At the DFT (r2SCAN) level, Y$_{5}$Ga$_{2}$Sn (I4/mcm, No. 140) shows an electron occupation of the 5s subshell per tin atom of 1.3, an E$_{F}$-referenced center of mass of the occupied Sn 5s partial DOS of -7.61 eV, an electron occupation of the 5p subshell per tin atom of 3.3 and an E$_{F}$-referenced center of mass of the occupied Sn 5p partial DOS of -2.23 eV.

According to r²SCAN+rVV10, BiHgBr5 (C2/c) has an electron occupation of the 6s subshell per bismuth atom of 2.0, an occupied Bi 6s band center relative to the valence band maximum of -9.69 eV, an electron occupation of the 6p subshell per bismuth atom of 2.0, an electron occupation of the 5d subshell per mercury atom of 10, an occupied Hg 5d band center relative to the valence band maximum of -5.91 eV and an electron occupation of the 4p subshell per bromine atom of 5.4.

At the DFT (r2SCAN) level, Zr$_{3}$N$_{2}$ (Immm, No. 71) shows an electron occupation of the 4d subshell per zirconium atom of 2.7, an E$_{F}$-referenced center of mass of the occupied Zr 4d partial DOS of -2.83 eV, an electron occupation of the 2p subshell per nitrogen atom of 4.1 and an E$_{F}$-referenced center of mass of the occupied N 2p partial DOS of -5.11 eV.

According to r²SCAN+rVV10, Au$_{2}$AsTe (Cm, No. 8) has an electron occupation of the 5s subshell per tellurium atom of 1.9, an E$_{F}$-referenced center of mass of the occupied Te 5s partial DOS of -11.45 eV, an electron occupation of the 5p subshell per tellurium atom of 4.1 and an E$_{F}$-referenced center of mass of the occupied Te 5p partial DOS of -3.23 eV.

At the r²SCAN+rVV10 level, Ba$_{2}$OClF (P3m1, No. 156) shows an electron occupation of the 5p subshell per barium atom of 6.0, an occupied Ba 5p band center relative to the valence band maximum of -10.97 eV, an electron occupation of the 2p subshell per oxygen atom of 5.5, an occupied O 2p band center relative to the valence band maximum of -0.36 eV, an electron occupation of the 3p subshell per chlorine atom of 5.8 and an occupied Cl 3p band center relative to the valence band maximum of -3.03 eV.

At the DFT (r2SCAN) level, In$_{5}$Sn (R32, No. 155) shows an electron occupation of the 5p subshell per tin atom of 2.3 and an E$_{F}$-referenced center of mass of the occupied Sn 5p partial DOS of -3.00 eV.

According to DFT (r2SCAN), HfNbMo$_{6}$ (Amm2, No. 38) has an electron occupation of the 5d subshell per hafnium atom of 3.1, an E$_{F}$-referenced center of mass of the occupied Hf 5d partial DOS of -2.09 eV, an electron occupation of the 4d subshell per niobium atom of 4.2, an E$_{F}$-referenced center of mass of the occupied Nb 4d partial DOS of -2.26 eV, an electron occupation of the 4d subshell per molybdenum atom of 5.2 and an E$_{F}$-referenced center of mass of the occupied Mo 4d partial DOS of -2.32 eV.

According to DFT (r2SCAN), YCuAuGa$_{2}$ (P4/nmm, No. 129) has an electron occupation of the 4s subshell per gallium atom of 1.2, an E$_{F}$-referenced center of mass of the occupied Ga 4s partial DOS of -6.79 eV, an electron occupation of the 4p subshell per gallium atom of 2.5 and an E$_{F}$-referenced center of mass of the occupied Ga 4p partial DOS of -3.10 eV.

At the r²SCAN+rVV10 level, Cs$_{3}$Dy$_{2}$YS$_{6}$ (C2/m, No. 12) shows an electron occupation of the 5p subshell per cesium atom of 5.9, an occupied Cs 5p band center relative to the valence band maximum of -8.00 eV, an electron occupation of the 5d subshell per dysprosium atom of 1.8, an electron occupation of the 4d subshell per yttrium atom of 1.7, an electron occupation of the 3p subshell per sulfur atom of 4.9 and an occupied S 3p band center relative to the valence band maximum of -1.38 eV.

According to r²SCAN+U, Sr$_{2}$La$_{2}$CoFeO$_{8}$ (Pm, No. 6) has an electron occupation of the 3d subshell per iron atom of 5.7, an occupied Fe 3d band center relative to the valence band maximum of -6.29 eV, an electron occupation of the 2p subshell per oxygen atom of 5.1 and an occupied O 2p band center relative to the valence band maximum of -2.83 eV.

At the DFT (r2SCAN) level, Sc$_{2}$PtSb (Amm2, No. 38) shows an electron occupation of the 5p subshell per antimony atom of 4.0 and an E$_{F}$-referenced center of mass of the occupied Sb 5p partial DOS of -3.60 eV.

According to DFT (r2SCAN), CoNi$_{2}$Be$_{3}$ (Cmmm, No. 65) has an electron occupation of the 3d subshell per cobalt atom of 7.9, an E$_{F}$-referenced center of mass of the occupied Co 3d partial DOS of -1.67 eV, an electron occupation of the 3d subshell per nickel atom of 8.8 and an E$_{F}$-referenced center of mass of the occupied Ni 3d partial DOS of -2.30 eV.

According to DFT (r2SCAN), ordered Ta$_{0.5}$Nb$_{1.5}$CAs (P3m1, No. 156) has an electron occupation of the 5d subshell per tantalum atom of 3.9, an electron occupation of the 4d subshell per niobium atom of 4.1, an E$_{F}$-referenced center of mass of the occupied Nb 4d partial DOS of -3.80 eV, an electron occupation of the 2p subshell per carbon atom of 3.2, an E$_{F}$-referenced center of mass of the occupied C 2p partial DOS of -4.88 eV and an electron occupation of the 4s subshell per arsenic atom of 1.5.

At the r²SCAN+U level, InCr(BO$_{3}$)$_{2}$ (R$\bar{3}$, No. 148) shows an electron occupation of the 2p subshell per boron atom of 1.0, an occupied B 2p band center relative to the valence band maximum of -5.29 eV, an electron occupation of the 2p subshell per oxygen atom of 4.9 and an occupied O 2p band center relative to the valence band maximum of -3.66 eV.

According to DFT (r2SCAN), Gd$_{2}$YMg$_{3}$RhIr$_{2}$ (Amm2, No. 38) has an electron occupation of the 4d subshell per rhodium atom of 8.9, an E$_{F}$-referenced center of mass of the occupied Rh 4d partial DOS of -2.30 eV, an electron occupation of the 5d subshell per iridium atom of 8.3 and an E$_{F}$-referenced center of mass of the occupied Ir 5d partial DOS of -2.47 eV.

At the DFT (r2SCAN) level, Ba4SrIn2 (R-3m) shows an electron occupation of the 5p subshell per barium atom of 6.0, an E$_{F}$-referenced center of mass of the occupied Ba 5p partial DOS of -14.28 eV, an electron occupation of the 5s subshell per indium atom of 1.7, an E$_{F}$-referenced center of mass of the occupied In 5s partial DOS of -4.67 eV, an electron occupation of the 5p subshell per indium atom of 3.6 and an E$_{F}$-referenced center of mass of the occupied In 5p partial DOS of -0.62 eV.

According to DFT (r2SCAN), Ta$_{4}$AuC$_{2}$S (P$\bar{6}$m2, No. 187) has an electron occupation of the 3p subshell per sulfur atom of 4.5 and an E$_{F}$-referenced center of mass of the occupied S 3p partial DOS of -6.47 eV.

According to r²SCAN+rVV10, Na$_{4}$HgBr$_{4}$ (I4/m, No. 87) has an electron occupation of the 5d subshell per mercury atom of 10, an occupied Hg 5d band center relative to the valence band maximum of -4.14 eV, an electron occupation of the 4p subshell per bromine atom of 5.8 and an occupied Br 4p band center relative to the valence band maximum of -0.96 eV.

At the DFT (r2SCAN) level, YCu2Ga3 (C2/m) shows an electron occupation of the 4d subshell per yttrium atom of 2.1, an E$_{F}$-referenced center of mass of the occupied Y 4d partial DOS of -2.42 eV, an electron occupation of the 3d subshell per copper atom of 9.7, an E$_{F}$-referenced center of mass of the occupied Cu 3d partial DOS of -3.62 eV, an electron occupation of the 4s subshell per gallium atom of 1.1 and an E$_{F}$-referenced center of mass of the occupied Ga 4s partial DOS of -6.88 eV.

According to DFT (r2SCAN), Sr$_{3}$Au$_{2}$Al$_{7}$ (R$\bar{3}$m, No. 166) has an electron occupation of the 5d subshell per gold atom of 9.6, an E$_{F}$-referenced center of mass of the occupied Au 5d partial DOS of -5.42 eV, an electron occupation of the 3p subshell per aluminum atom of 2.5 and an E$_{F}$-referenced center of mass of the occupied Al 3p partial DOS of -2.81 eV.

At the DFT (r2SCAN) level, KSrVO$_{4}$ (Pnma, No. 62) shows an electron occupation of the 3p subshell per potassium atom of 6.0, an occupied K 3p band center relative to the valence band maximum of -11.42 eV, an electron occupation of the 3d subshell per vanadium atom of 3.0, an occupied V 3d band center relative to the valence band maximum of -2.71 eV, an electron occupation of the 2p subshell per oxygen atom of 5.0 and an occupied O 2p band center relative to the valence band maximum of -1.63 eV.

At the r²SCAN+rVV10 level, C$_{10}$H$_{14}$BrN$_{3}$O$_{2}$ (Cc, No. 9) shows an electron occupation of the 2p subshell per nitrogen atom of 3.5, an occupied N 2p band center relative to the valence band maximum of -5.46 eV, an electron occupation of the 4p subshell per bromine atom of 5.7 and an occupied Br 4p band center relative to the valence band maximum of -0.74 eV.

At the DFT (r2SCAN) level, LiPrPtSn (F-43m) shows an electron occupation of the 5d subshell per praseodymium atom of 2.6, an occupied Pr 5d band center relative to the valence band maximum of -2.17 eV, an electron occupation of the 5d subshell per platinum atom of 9.0, an occupied Pt 5d band center relative to the valence band maximum of -3.04 eV, an electron occupation of the 5s subshell per tin atom of 1.4 and an occupied Sn 5s band center relative to the valence band maximum of -7.50 eV.

According to r²SCAN+rVV10, ordered BaAgSb$_{0.5}$P$_{0.5}$ (P$\bar{6}$m2, No. 187) has an electron occupation of the 5p subshell per barium atom of 6.0, an occupied Ba 5p band center relative to the valence band maximum of -14.07 eV, an electron occupation of the 4d subshell per silver atom of 9.9, an occupied Ag 4d band center relative to the valence band maximum of -5.37 eV, an electron occupation of the 5s subshell per antimony atom of 1.7 and an occupied Sb 5s band center relative to the valence band maximum of -9.56 eV.

At the DFT (r2SCAN) level, La3Co7Ni2 (R-3m) shows an electron occupation of the 5d subshell per lanthanum atom of 2.7, an E$_{F}$-referenced center of mass of the occupied La 5d partial DOS of -2.56 eV, an electron occupation of the 4f subshell per lanthanum atom of 0.3, an E$_{F}$-referenced center of mass of the occupied La 4f partial DOS of -1.69 eV, an electron occupation of the 3d subshell per cobalt atom of 7.8 and an E$_{F}$-referenced center of mass of the occupied Co 3d partial DOS of -2.28 eV.

According to r²SCAN+U+rVV10, KCoBr4 (Fddd) has an electron occupation of the 3p subshell per potassium atom of 6.0, an occupied K 3p band center relative to the valence band maximum of -11.89 eV, an electron occupation of the 3d subshell per cobalt atom of 7.1, an occupied Co 3d band center relative to the valence band maximum of -4.20 eV, an electron occupation of the 4p subshell per bromine atom of 5.5 and an occupied Br 4p band center relative to the valence band maximum of -1.24 eV.

According to DFT (r2SCAN), CaY$_{5}$Ru$_{4}$ (P4/mmm, No. 123) has an electron occupation of the 4d subshell per yttrium atom of 2.0, an E$_{F}$-referenced center of mass of the occupied Y 4d partial DOS of -1.72 eV, an electron occupation of the 4d subshell per ruthenium atom of 7.5 and an E$_{F}$-referenced center of mass of the occupied Ru 4d partial DOS of -1.53 eV.

According to r²SCAN+U+rVV10, V$_{3}$SBr$_{4}$Cl$_{3}$ (Cm, No. 8) has an electron occupation of the 3d subshell per vanadium atom of 3.5, an occupied V 3d band center relative to the valence band maximum of -1.89 eV, an electron occupation of the 3p subshell per sulfur atom of 4.6, an occupied S 3p band center relative to the valence band maximum of -2.08 eV, an electron occupation of the 4p subshell per bromine atom of 5.4 and an occupied Br 4p band center relative to the valence band maximum of -2.52 eV.

According to r²SCAN+rVV10, LuYTe3 (C2) has an electron occupation of the 5d subshell per lutetium atom of 2.0, an electron occupation of the 4f subshell per lutetium atom of 14, an occupied Lu 4f band center relative to the valence band maximum of -5.10 eV, an electron occupation of the 4d subshell per yttrium atom of 1.9, an electron occupation of the 5s subshell per tellurium atom of 1.7 and an occupied Te 5s band center relative to the valence band maximum of -10.63 eV.

According to DFT (r2SCAN), Mg2Ag9In (P4/mmm) has an electron occupation of the 4d subshell per silver atom of 9.9, an E$_{F}$-referenced center of mass of the occupied Ag 4d partial DOS of -5.07 eV, an electron occupation of the 5s subshell per indium atom of 1.5, an E$_{F}$-referenced center of mass of the occupied In 5s partial DOS of -5.85 eV, an electron occupation of the 5p subshell per indium atom of 2.7 and an E$_{F}$-referenced center of mass of the occupied In 5p partial DOS of -3.21 eV.

According to r²SCAN+rVV10, CsBaTa$_{6}$Cl$_{18}$ (P$\bar{3}$1c, No. 163) has an electron occupation of the 3p subshell per chlorine atom of 5.4 and an E$_{F}$-referenced center of mass of the occupied Cl 3p partial DOS of -4.67 eV.

According to DFT (r2SCAN), Na$_{2}$Pb(CO$_{3}$)$_{2}$ (R$\bar{3}$, No. 148) has an electron occupation of the 2p subshell per oxygen atom of 4.8 and an occupied O 2p band center relative to the valence band maximum of -3.19 eV.